compound & symmetry & theory & remark & result \\
\hline
W2S3Te & P2/m & TASK & - & harmonic mean of the directional hole effective masses 0.836 mₑ \\
SbPS4 & C222_1, orthorhombic & r2SCAN & - & harmonic mean of the directional hole effective masses 0.936 mₑ \\
BiIn2Pd4Zr4Sb & I-4, tetragonal & HSE06 & - & harmonic mean of the directional hole effective masses 0.530 mₑ; formation energy referenced to the I-42d phases of Zr2Pd2InSb and Zr2Pd2InBi 0.558 meV atom⁻¹ \\
SrTi3O7 & P21/m & r2SCAN & - & harmonic mean of the directional hole effective masses 2.304 mₑ; median ħω of optical transitions 6.887 eV \\
MgHgZn2TeSe3 & P1 & r2SCAN & - & harmonic mean of the directional hole effective masses 0.277 mₑ; G_Hill 20.59 GPa; VRH Young's modulus 54.67 GPa; formation energy referenced to the I-4 phases of MgHgZn2Te4 and MgHgZn2Se4 10.34 meV atom⁻¹; ν_VRH 0.328; longitudinal sound velocity v_l (polycrystalline) 3.783 km/s \\
Mn2CrSrF8 & Cmmm, orthorhombic & HSE06 & not the ground state; doubtful & harmonic mean of the directional hole effective masses 3.311 mₑ \\
KCsS & Pnma, orthorhombic & PBEsol & - & harmonic mean of the directional hole effective masses 1.550 mₑ; median ħω of optical transitions 5.693 eV \\
ordered In0.5Al0.5Se0.75Te0.25 & Pm, monoclinic & r2SCAN+D3(BJ) & - & harmonic mean of the directional hole effective masses 0.376 mₑ; G_Hill 15.43 GPa; VRH Young's modulus 38.48 GPa; ν_VRH 0.246 \\